Computed values

| crystal | case | method | remark | isotropic ¹⁷⁷Hf hyperfine coupling a [MHz] | axial ¹⁷⁷Hf hyperfine coupling b (A∥ = a + 2b) [MHz] |
|---|---|---|---|---|---|
| m-HfO2 | Sn–Sn defect pair (Sn_Hf–Sn_Hf), charge +1, spin 1/2, about C1 symmetry, nucleus: Hf with 7 O at 2.04 to 2.24 Å, 2.24 Å from the atom with the most spin | DD-PBE0 on HSE06 geometries | the isotropic part lacks core polarization | -14.2 | -0.69 |